Computed values

Li4GeO4 in Cmcm, orthorhombic / mBEEF / formation energy from the elements: -2.27 eV/atom
Ba3Fe2ZnO9 in P-3m1 / SevenNet-0 (machine-learned potential) / elastic constant C44: 38.10 GPa / highest zone-center phonon frequency of the computed cell: 435.6 cm⁻¹ / Voigt-Reuss-Hill Poisson ratio ν_VRH: 0.333 / longitudinal sound velocity vl (polycrystalline): 5.363 km s⁻¹ / speed of sound (shear waves, polycrystal): 2.683 km s⁻¹ / θD^el: 378.6 K